| formula | space group | case | functional | remark | conduction-band effective mass [m_e] | expt. |
|---|---|---|---|---|---|---|
| zinc-blende AlP | F-43m | - | r2SCAN | - | 0.32 | - |
| CdAuKS2 | No. 13 | [100] axis strained uniaxially by +0.5% | PBEsol | - | 0.41 | - |
| C6H6S6 | P21/c | - | r²SCAN+D3(BJ) | - | 1.50 | - |
| Sr3CaZn4O8 | Pm | - | SG4 | - | 0.30 | - |
| HfKRbCl6 | No. 82 | - | LAK | - | 2.00 | - |
| TaCrCa2O6 | No. 12 | - | PBEsol | - | 0.70 | - |
| C5H5Cl3Ti | No. 11 | under 1 GPa | r2SCAN | - | 4.27 | - |
| In2Sc2YN5 | No. 139 | - | r2SCAN | - | 0.38 | - |
| PbS | No. 186 | -2% (0001) biaxial strain | GLLB-SC | - | 0.23 | unstrained PbS (Fm-3m): electron mass 0.1 m_e |
| AuSrO2 | No. 12 | uniaxially strained by -1.5% along [010], zero transverse strain | mBJ | doubtful | 0.68 | - |
| LuOH | No. 216 | - | HSEsol | - | 0.55 | - |
| LiSr2AgP2 | P-6m2 | - | SOGGA11 | - | 0.09 | - |
| InCdLiSe3 | No. 8 | +3% (010) biaxial strain, out-of-plane dimension fixed | HSEsol | - | 0.17 | - |
| PbCa2O4 | No. 139 | - | HSE06 | - | 0.40 | - |
| Ni2TiHfSi2 | No. 160 | -0.5% (0001) biaxial strain | r2SCAN | - | 0.78 | - |
| ordered Sn1.5Si1.5N4 | No. 6 | - | PBEsol+D3(BJ) | - | 0.32 | - |
| TiHfLaKO6 | No. 216 | - | LDA | doubtful | 0.58 | - |
| NbY3O7 | No. 63 | +2.4% (001) biaxial strain | r²SCAN+D3(BJ) | doubtful | 1.52 | - |
| Li2TlAsS4 | I-42m | - | PBEsol | doubtful: two programs disagree under PBEsol | 1.44 | - |
| N | No. 2 | [010] axis strained uniaxially by -1.5% | rev-vdW-DF2 | - | 1.35 | - |
| Cu2InAlS2Se2 | P1 | at 3 GPa | PBEsol | - | 0.11 | - |
| ZrPbO3 | No. 55 | +2% (001) biaxial strain | HSE06 | - | 0.37 | - |
| RaLi2GeSe4 | No. 121 | uniaxially strained by -2.4% along [100], zero transverse strain | SOGGA | - | 0.37 | - |
| BiPTe3 | No. 160 | - | LDA | doubtful: the gap is so narrow that the bands may be inverted | 0.12 | - |
| ScBr2I | C2/m | - | r²SCAN+D3(BJ) | - | 1.26 | - |
| CTe2 | No. 136 | - | rVV10 | doubtful: two programs disagree under rVV10 | 0.52 | - |
| 1T-PtS2 | P-3m1 | +6.75% shear strain between [11-20] and [0001] | TASK | - | 0.34 | - |
| HgInLaS3 | No. 63 | [100] axis strained uniaxially by -0.5% | PBEsol | - | 0.44 | - |
| Sb2S2Se | R-3m | - | HLE17 | - | 0.24 | - |
| Ba2Au4Sn2SeS5Te2 | P1 | on the lattice of Ba2Ag4Sn2SeS5Te2 | vdW-DF | - | 0.38 | - |
| scheelite VLuO4 | - | +1.6% (001) biaxial strain, out-of-plane dimension fixed | HSE06 | - | 2.03 | - |
| C3H9ISn | No. 11 | - | r²SCAN+D3(BJ)-ATM | doubtful | 0.86 | - |